Computed values

1. gaseous Co(CO)2(NO)(PH3)⁻, doublet, anion of: dicarbonyl(nitrosyl)(phosphine)cobalt: ωB97X-D3(BJ) Hirshfeld spin population on the nitrosyl ligand 1.29, phosphine ligand Hirshfeld spin population 0.05